Simulation summary

Na2LiSbSe4 (I-4, no. 82), on the lattice of Na2LiPSe4 by CAM-B3LYP → computed band gap E_g 5.0 eV
NbZr2Zn3 (P4/mmm) by HISS → computed band gap E_g 0.0 eV
CaCu4As2 (R-3m), +4.5% shear strain between [0001] and [1-100] by hybrid DFT (HSE06) → computed band gap E_g 0.0 eV
HfO2 (Pca21) by hybrid DFT (HSE06) → computed band gap E_g 6.0 eV [experiment: HfO2 (phase not stated): band gap = 5.5 eV (approximate)]
KCaI2Br (P1, no. 1), +2% biaxial strain in the (001) plane by hybrid DFT (HSE06) → computed band gap E_g 5.0 eV
PdRh2Zn (I-4m2) by LAK → computed band gap E_g 0.0 eV
ScAl2CNO (R-3m, no. 166), +1.5% uniaxial strain along [11-20] by r2SCAN+rVV10 → computed band gap E_g 0.5 eV
magnesium boronitride (Mg3BN3) (P4/mmm, no. 123), +1% biaxial strain in the (001) plane by DFT (LDA) → computed band gap E_g 0.2 eV
CaPtSiGe2 (I4mm, no. 107), +2.4% biaxial strain in the (110) plane by hybrid DFT (HSE06) → computed band gap E_g 0.0 eV
gallium(II) oxide (GaO) (Immm, no. 71), at 2 GPa by evGW0@r2SCAN → computed band gap E_g 3.9 eV
Pt2Si3 (P63/mmc) by AM05 → computed band gap E_g 0.0 eV
Ta2WSiC4 (P3m1, no. 156), -1.6% biaxial strain in the (0001) plane by HSEsol → computed band gap E_g 0.0 eV
CuSb (Fm-3m) by hybrid DFT (HSE06) → computed band gap E_g 0.0 eV
MgPtCuGa (F-43m) by BLYP → computed band gap E_g 0.0 eV
ordered Mg0.5Hg0.5Te (R3m, no. 160), on the lattice of MgCdTe2 by hybrid DFT (HSE06) → computed band gap E_g 1.0 eV
SrSnSSe (Pmm2, no. 25) by TASK → computed band gap E_g 0.8 eV
LiGaF4 (Cmmm, no. 65) by hybrid DFT (HSE06) → computed band gap E_g 8.0 eV
BaScSe2 (R-3m) by HISS → computed band gap E_g 0.0 eV
NbMoS2Se2 (P-6m2, no. 187) by rSCAN → computed band gap E_g 0.0 eV
indium orthovanadate (InVO4) (I41/a, no. 88) by CAM-B3LYP → computed band gap E_g 6.3 eV
ZnAl2SeTe3 (P1, no. 1), -2.25% uniaxial strain along [001], other dimensions held by RS-DDH → computed band gap E_g 2.5 eV
Cd2Hg2ZnSe5 (Cm, no. 8), +0.75% biaxial strain in the (001) plane by AM05 → computed band gap E_g 0.0 eV
ordered Mg0.25Cd0.75Te (P3m1, no. 156) by DD-RSH-CAM+SOC → computed band gap E_g 1.9 eV
Ta6C5 (C2/m, no. 12), +1% biaxial strain in the (001) plane by hybrid DFT (HSE06) → computed band gap E_g 0.0 eV
Hf2C (P-3m1, no. 164), on the lattice of Ta2C by hybrid DFT (HSE06) → computed band gap E_g 0.0 eV
YRuZn (P-6m2, no. 187) by hybrid DFT (HSE06) → computed band gap E_g 0.0 eV
ordered SrS0.5Se0.5 (P4/mmm, no. 123), -2.25% biaxial strain in the (110) plane by RS-DDH → computed band gap E_g 3.5 eV
ordered ZnTe0.25Se0.75 (Pm-3m, no. 221) by HSEsol+SOC → computed band gap E_g 0.0 eV
B2Al4P5As (P3m1) by optB86b-vdW → computed band gap E_g 0.6 eV
Sc2In2Ga3N7 (R3m, no. 160) by DFT (r2SCAN) → computed band gap E_g 1.2 eV
ZrNiCuZn (F-43m), on the lattice of TiNiCuZn by hybrid DFT (HSE06) → computed band gap E_g 0.0 eV
Sn5Pb4Si (R3m) by HISS → computed band gap E_g 0.0 eV